DFT results

A C atom (in a molecule with no bond to the surface; bonded to 3 H and N; one of 8 alike) of intact adsorbed Mo(NMe2)4 on OH-terminated amorphous SiO2 (4.1 OH nm⁻²) (θ = 0.69 nm⁻²) was studied in HSE06 ΔSCF on r2SCAN+rVV10 geometries (remark: its lab check passed, but had no case like this; one small patch, and a learned potential made the glass; the surface is metastable, as it has a lower form; at best metastable, as a reacted form is lower), where its core-level C 1s binding energy (from the vacuum level of the adsorbate-free surface, calibrated to one measured line) equals 290.93 eV.
Within HSE06 ΔSCF on r2SCAN+rVV10 geometries, a C atom (bonded to 3 H and Al; C-Al 1.98 Å) of intact adsorbed AlMe2Cl on hydroxylated m-HfO2(-111) with terminal and bridging OH coverages of 2.3 and 2.3 nm⁻² (θ = 0.76 nm⁻²) (remark: its lab check passed, but had no case like this) is found to have a core-level C 1s binding energy (from the vacuum level of the adsorbate-free surface, calibrated to one measured line) of 288.38 eV.
Within r2SCAN ΔSCF on r2SCAN+rVV10 geometries, a C atom (bonded to H, O and C, and to 2 Mo of the surface) of intact adsorbed MeCHO on Mo(110)-(2×1) with 0.5 ML of O in threefold hollow sites (θ = 0.89 nm⁻²) is found to have a core-level C 1s binding energy (from the Fermi level, calibrated to one measured line) of 284.89 eV.
Within r2SCAN ΔSCF on r2SCAN+rVV10 geometries, a C atom (in C2H5; bonded to 3 H and C) of reacted RuCpEt(CO)2 (split into C7H5O2Ru (on Ru) and C2H5 (on Ru)) on Ru(0001), with a quarter layer of O in hcp hollows (2×2) (coverage 0.99 per nm²) (remark: its lab check passed, but had no case like this; other products may be lower) is found to have a core-level C 1s binding energy (from the Fermi level, calibrated to one measured line) of 284.17 eV.